According to ωB97M-V/SMD//B3LYP-D4 with no outer waters, [Cu(H2O)4]+ in aqueous media (singlet with a tetrahedral ligand arrangement) has a lowest Cu–OH2 Wiberg bond index of 0.10 and a Cu–H₂O Wiberg bond order (highest value) of 0.12.